DFT results

HfV3C4 [Pmm2, orthorhombic] was studied in DFT-PBEsol, where its volume equals 12.1 Å³ per atom.

Within DFT-PBEsol, Cs2LaBiS4 [P2/m, monoclinic] is found to have a bulk modulus of 41 GPa.

LuAgSSe [R-3m, rhombohedral] (under biaxial strain of -3% in the (11-20) plane) was studied in HISS, where its computed smallest direct gap equals 2.752 eV.

CdGaSbTe [R3m] (+1.5% biaxial strain in the (0001) plane) was studied in DFT-r2SCAN, where its strain normal to the (0001) plane equals -0.828 %.